Simulation summary

Compound  Symmetry  Method  Remark  Formation energy [eV per atom]
GaPtFeMn  F-43m  MACE-MPA-0 (machine-learned potential)  -  -0.30
Zn2Mg2CdSe5  R3m  r²SCAN  -  -1.06
Ga5InN6  P3m1  r²SCAN+SOC  doubtful: it includes the strain energy of another functional's geometry  -0.51
Li6NI3  P-3m1  r²SCAN  -  -1.06
NaCd2InSe4  I-42m  r²SCAN+D4  -  -0.86
SnRaLiNaSe4  I-4  PBEsol+SOC  doubtful: it includes the strain energy of another functional's geometry  -1.12
ZrY2P3  I4/mmm  WC  doubtful: it includes the strain energy of another functional's geometry  -1.58
ZnZr3  Pm-3n  TPSS  -  -0.12
MgRb2I4  I4/mmm  MACE-MPA-0 (machine-learned potential)  -  -1.43
Ag2BeI2Br2  Fmm2  PBEsol  -  -0.62
PbGa2Ni2  P-3m1  HSE06  -  -0.15
AgTaWMo  Cmm2  SG4  -  0.24
WMo2C3  Cm  r²SCAN+SOC  -  -0.21
Pt2W  I4/mmm  r²SCAN  -  -0.21
PdCu4Sn  F-43m  r²SCAN-L  -  -0.05
CaLuPO  R-3m  PBEsol+D3(BJ)  doubtful: it includes the strain energy of another functional's geometry  -1.99
TaTi4C4  I4/m  MACE-MPA-0 (machine-learned potential)  -  -0.82
Sn3CdTe4  P4/mmm  PET-OMat-S (machine-learned potential)  -  -0.29
Ru3HfN4  Pm-3m  PBEsol  doubtful: two programs disagree under PBEsol  0.02
Zn6AuAg2Hf3  Immm  PBEsol  -  -0.15
CoRhBaSb2  I-4m2  PBEsol  -  -0.51
BiAgBa  P6_3/mmc  PBEsol  -  -0.68
Ga3Al2InN6  P1  r²SCAN+D3(BJ)  -  -0.92
Pt8NbTa  P4/m  HSE06  -  -0.66